{"compound": "interstitially incorporated O close to where an amorphous Al2O3 film meets a single layer of MoS2", "system": "0.4 Å into the monolayer MoS2 from interface 1, bonded to 1 S at charge 0, bonded to 2 Al + 1 H at charge -2", "method": "TASK", "remark": "one site in one model; one charge is only metastable; includes a wider rearrangement of the stack; the defect moves or rebonds away from this site; not converged with the cell's size; its depth differs with its charge; the same calculation in HSE06 missed its lab check", "transition level above valence band of monolayer MoS2 (0/-1) [eV]": 3.10, "transition level above valence band of monolayer MoS2 (0/-2) [eV]": 2.25}